- GaAlSb2 (space group P-4m2, No. 115), interstitial Ta (Ta(i)), an ordered alloy: r2SCAN+rVV10 Bader charge on Ta for defect charge state q = +2 0.74 e, Bader charge on Ta for defect charge state q = +1 0.65 e, Bader charge on Ta for defect charge state q = 0 0.56 e